{"compound": "YSc5SiSe3S2", "space_group": "Cm", "method": "r2SCAN meta-GGA", "near-Fermi-level density of states (DOS, window half-width ≈ 0.4 eV) [states/eV per atom]": 0.441}
{"compound": "TiNb2Sb", "space_group": "P42/mmc", "system": "Sn substituting for Sb, 1 in 8", "method": "HSE06 hybrid DFT", "near-Fermi-level density of states (DOS, window half-width ≈ 0.4 eV) [states/eV per atom]": 0.814}
{"compound": "TiNbCo4Al2", "space_group": "P4/mmm", "method": "rSCAN", "near-Fermi-level density of states (DOS, window half-width ≈ 0.4 eV) [states/eV per atom]": 0.340, "spin polarisation in the vicinity of the Fermi level [%]": 92.97, "largest local magnetic moment (spin contribution) [μ_B]": 0.981}
{"compound": "V2MoCr", "space_group": "Fm-3m", "method": "MS-B86bl", "near-Fermi-level density of states (DOS, window half-width ≈ 0.4 eV) [states/eV per atom]": 0.989}
{"compound": "Sc2IrCu", "space_group": "P4/mmm", "system": "neutral antisite Ir on the Cu sublattice, 32-site supercell", "method": "DFT (PBEsol)", "near-Fermi-level density of states (DOS, window half-width ≈ 0.4 eV) [states/eV per atom]": 0.560}
{"compound": "Hf6CoP2", "space_group": "P31m", "system": "Ta on the Hf site (14-fold site), on 1 of 18 sublattice sites", "method": "r2SCAN+SOC", "near-Fermi-level density of states (DOS, window half-width ≈ 0.4 eV) [states/eV per atom]": 0.626}
{"compound": "La2ScPd4Sb3", "space_group": "P-4m2", "system": "Ag on the Pd site (site 2 of 3), 25% Ag doping", "method": "WC", "near-Fermi-level density of states (DOS, window half-width ≈ 0.4 eV) [states/eV per atom]": 0.487}
{"compound": "TaCuGe", "space_group": "Pnma", "system": "neutral Ge-site vacancy, 24-site supercell", "method": "HISS", "near-Fermi-level density of states (DOS, window half-width ≈ 0.4 eV) [states/eV per atom]": 0.249}
{"compound": "Co7Ge", "space_group": "Pmm2", "system": "neutral Ge vacancy, 32-atom cell", "method": "DFT (PBEsol)", "near-Fermi-level density of states (DOS, window half-width ≈ 0.4 eV) [states/eV per atom]": 1.098, "spin polarisation in the vicinity of the Fermi level [%]": -54.69, "total spin moment ms of the cell [μ_B]": 41.64, "largest local magnetic moment (spin contribution) [μ_B]": 1.627}
{"compound": "MoCr2", "space_group": "P63/mmc", "method": "BEEF-vdW", "near-Fermi-level density of states (DOS, window half-width ≈ 0.4 eV) [states/eV per atom]": 1.360}
{"compound": "Pd2SeS", "space_group": "P42", "method": "OFR2", "near-Fermi-level density of states (DOS, window half-width ≈ 0.4 eV) [states/eV per atom]": 0.425}
{"compound": "IrRh3", "space_group": "Pmmm", "system": "neutral Ir-site vacancy, 32-site supercell", "method": "r2SCAN+D3(BJ)-ATM", "near-Fermi-level density of states (DOS, window half-width ≈ 0.4 eV) [states/eV per atom]": 1.191}
{"compound": "Sc4Rh2CuZn", "space_group": "R-3m", "method": "BLYP", "near-Fermi-level density of states (DOS, window half-width ≈ 0.4 eV) [states/eV per atom]": 0.664}
{"compound": "Zr4MnRh3", "space_group": "P4/mmm", "system": "Hf on the Zr site (8-fold site), on 1 of 16 sublattice sites", "method": "r2SCAN meta-GGA", "near-Fermi-level density of states (DOS, window half-width ≈ 0.4 eV) [states/eV per atom]": 0.687}
{"compound": "Pt5PdCo2Ni4", "space_group": "Imm2", "method": "DFT (PBEsol)", "near-Fermi-level density of states (DOS, window half-width ≈ 0.4 eV) [states/eV per atom]": 1.331, "spin polarisation in the vicinity of the Fermi level [%]": -43.40, "largest local magnetic moment (spin contribution) [μ_B]": 1.954}
{"compound": "Zr2Ta3Ir", "space_group": "P63/mmc", "system": "neutral antisite Ta on the Ir sublattice, 36-site supercell", "method": "rev-vdW-DF2", "remark": "doubtful: the average over energy may be far from the value at the Fermi level itself, and can even change the other way", "near-Fermi-level density of states (DOS, window half-width ≈ 0.4 eV) [states/eV per atom]": 0.811}
{"compound": "Ag7Cu2", "space_group": "P-3m1", "system": "Pt on the Ag site (site 2 of 4), on 1 of 28 sublattice sites", "method": "HSE06 hybrid DFT", "near-Fermi-level density of states (DOS, window half-width ≈ 0.4 eV) [states/eV per atom]": 0.221}
{"compound": "super-Cmcm InSb", "system": "Co on the In site (site 1 of 2), on 1 of 12 sublattice sites", "method": "DFT (PBEsol)", "near-Fermi-level density of states (DOS, window half-width ≈ 0.4 eV) [states/eV per atom]": 0.466}
{"compound": "BaSi2", "space_group": "P6/mmm", "method": "HSE06 hybrid DFT", "near-Fermi-level density of states (DOS, window half-width ≈ 0.4 eV) [states/eV per atom]": 0.463}
{"compound": "CaPd2O4", "space_group": "I41/a", "system": "neutral antisite Ca on the Pd sublattice, 28-site supercell", "method": "r2SCAN meta-GGA", "near-Fermi-level density of states (DOS, window half-width ≈ 0.4 eV) [states/eV per atom]": 0.805}
{"compound": "Ru2Te3", "space_group": "R-3", "method": "HISS", "near-Fermi-level density of states (DOS, window half-width ≈ 0.4 eV) [states/eV per atom]": 0.321}
{"compound": "A15 Mo3Al", "space_group": "Pm-3n", "system": "Bi on the Mo site, 16.7% Bi doping", "method": "DFT (PBEsol)", "near-Fermi-level density of states (DOS, window half-width ≈ 0.4 eV) [states/eV per atom]": 0.771}
{"compound": "TaSn4Se10", "space_group": "P-3m1", "system": "Sb on the Sn site (site 2 of 2), on 1 of 12 sublattice sites", "method": "DFT-LDA", "near-Fermi-level density of states (DOS, window half-width ≈ 0.4 eV) [states/eV per atom]": 0.238}
{"compound": "Ag2Cu", "space_group": "P-3m1", "system": "Pb on the Ag site (site 2 of 3), on 1 of 24 sublattice sites", "method": "DFT (PBEsol)", "near-Fermi-level density of states (DOS, window half-width ≈ 0.4 eV) [states/eV per atom]": 0.288}